DFT results

Formula, System, Theory, Length of the Zn–Se bond to the leaving group [Å], Imag. freq. (abs. value) [cm^-1]
transition structure of the aqueous acid hydrolysis (H₃O⁺) of Zn-Se in the Zn(OH)(H₂O)₂-SeH model cluster of ZnSe, "3 further explicit waters, etchant at 1 mol/L, hydrolysis; at this point: Zn-Se breaks", B3LYP-D4/C-PCM, 3.480, 55